Computed values

- AlN(10-10) (clean surface), I atom (in H2ISi; bonded to Si, and to Al of the surface) of reacted SiH2I2 (split into H2ISi (on Al and N) and I (on Al)), θ = 1.08 nm⁻²: HSE06 ΔSCF on r²SCAN+rVV10 geometries (remark: its lab check passed, but had no case like this; other products may be lower) I 3d5/2 binding energy (referenced to the vacuum level of the adsorbate-free surface, calibrated to one measured line) 625.29 eV
- Co(0001) (clean surface), I atom (bonded to 3 Co of the surface) of reacted HI (split into I (on Co) and H (on Co)), θ = 1.19 nm⁻²: PBEsol ΔSCF on r²SCAN+rVV10 geometries (remark: its lab check passed, but had no case like this; other products may be lower) I 3d5/2 core-level binding energy (CLBE, Fermi-level reference, aligned to one measured peak) 619.63 eV